DFT results

Crystal  Space group  Case  Method  Result
F$_{4}$Pd  Cmce, No. 64  2D sheet, layer count 1  HISS  VBM depth below vacuum 11.74 eV
ordered Si$_{0.5}$Ge$_{0.5}$(010) surface  Cm, No. 8  hydrogen-terminated film, 3.9 Å thick  HSE06@PBE  EA 2.59 eV